Simulation summary

- LiCu2PS4 (space group Pnma, No. 62): HSE06+D3 total magnetic moment per atom 0.00 μ_B/atom
- Cu28Be3Ge5 (space group P31m, No. 157): LDA total magnetic moment per atom 0.00 μ_B/atom
- Li8TlBi2GaO12 (space group P2, No. 3): r²SCAN total magnetic moment per atom 0.00 μ_B/atom
- EuAl3 (space group P63/mmc, No. 194): r²SCAN (remark: the magnetic order is undecided) total magnetic moment per atom 0.60 μ_B/atom
- Ta2VAu2C2 (space group R-3m, No. 166): r²SCAN total magnetic moment per atom 0.00 μ_B/atom
- CuAg3Zn2 (space group C2/m): r²SCAN total magnetic moment per atom 0.00 μ_B/atom
- PtGaAl (space group F-43m): r²SCAN total magnetic moment per atom 0.00 μ_B/atom
- ZrRhAl2 (space group Cmcm): r²SCAN total magnetic moment per atom 0.00 μ_B/atom
- Cu2AlBS4 (space group I-4, No. 82): HSE06 total magnetic moment per atom 0.00 μ_B/atom
- BaMgO2 (space group P3121, No. 152): r2SCAN+rVV10 total magnetic moment per atom 0.00 μ_B/atom
- InCl (space group Cmcm, No. 63): HSE06+D3 total magnetic moment per atom 0.00 μ_B/atom
- NaLiO (space group Pnma, No. 62): r²SCAN total magnetic moment per atom 0.00 μ_B/atom
- ZrCu5 (space group F-43m): r²SCAN total magnetic moment per atom 0.00 μ_B/atom
- Rb2LiCuMg2Te4 (space group C222, No. 21): r2SCAN+rVV10 total magnetic moment per atom 0.00 μ_B/atom
- NaCaAlTeO6 (space group P312, No. 149): r2SCAN+rVV10 total magnetic moment per atom 0.00 μ_B/atom
- AcAg2Cd8Tl (space group I41/amd): r²SCAN total magnetic moment per atom 0.00 μ_B/atom
- EuHg7P16 (space group P-6m2): r2SCAN+rVV10 (remark: the magnetic order is undecided) total magnetic moment per atom 0.31 μ_B/atom
- YSiO3F (space group P-62c, No. 190): r²SCAN total magnetic moment per atom 0.00 μ_B/atom
- CoGeSb (space group P21/c): r²SCAN (remark: the magnetic order is undecided) total magnetic moment per atom 0.00 μ_B/atom
- BaAlGeN3 (space group P21, No. 4): HSE06 total magnetic moment per atom 0.00 μ_B/atom
- TiMoCo2Si2 (space group Pmn21, No. 31): r²SCAN total magnetic moment per atom 0.00 μ_B/atom
- Zn6GaZrTiO4N5 (space group Cc, No. 9): HSE06 total magnetic moment per atom 0.00 μ_B/atom
- NbCl4 (space group C2/m, No. 12): r2SCAN+rVV10 total magnetic moment per atom 0.00 μ_B/atom
- Sr6Ti5O14(O2)2 (space group P21/c): r2SCAN+U total magnetic moment per atom 0.00 μ_B/atom
- ordered BeSn0.5Ge0.5P2 (space group I-4, No. 82): r2SCAN+rVV10 total magnetic moment per atom 0.00 μ_B/atom
- ScRu2Si2 (space group I4/mmm, No. 139): r2SCAN+rVV10 total magnetic moment per atom 0.00 μ_B/atom
- Lu2Cr2WO12 (space group Fddd, No. 70): r²SCAN total magnetic moment per atom 0.00 μ_B/atom
- CuScTi10O22 (space group C2/m, No. 12): r2SCAN+U total magnetic moment per atom 0.00 μ_B/atom
- HfTi4N5 (space group I4/m): r²SCAN total magnetic moment per atom 0.00 μ_B/atom
- MgIn2O4 (space group P4122): r²SCAN total magnetic moment per atom 0.00 μ_B/atom
- NaCa2Hf5Al6C10 (space group P-3m1, No. 164): r²SCAN total magnetic moment per atom 0.00 μ_B/atom
- Ca4ScGaAl2O10 (space group P21/c, No. 14): PBEsol total magnetic moment per atom 0.00 μ_B/atom